DFT results

Formula, System, Functional, Remark, Nuclear quadrupole interaction constant C_Q(¹¹⁵In) [MHz]
amorphous-phase InGaZnO4, "In atom (bonded to 5 O; 3.69 Å from the defect) at an O vacancy holding one H (charge -1; as H on metal; the missing O was bonded to 1 In, 1 Ga and 1 Zn; nearest metals Ga at 1.4 Å, In at 1.7 Å, Zn at 2.2 Å, Zn at 3.3 Å and In at 3.5 Å)", HSE06 on r2SCAN geometries, "such values missed their lab check, which had only other elements; a learned potential made the glass; metals trap two of the electrons, and in HSE06 such forms are almost never as stable as charge +1", 284